First-principles data

| crystal | case | functional | remark | In 3d binding energy shift scatter (1σ, 37 sites where the selected atom is In) [eV] |
|---|---|---|---|---|
| amorphous InGaZnO4 of low density (5.24 g/cm³) | metal with a share of the trapped electrons at interstitial H (charge -1; with two electrons trapped on metals) | HSE06 ΔSCF on r2SCAN geometries | not checked against measurements; a learned potential made the glass; some sites may ionize in a larger cell; some sites aren't minima in HSE06; most sites include a lasting rearrangement of the glass; most sites are probably less stable than at charge +1 | 0.43 |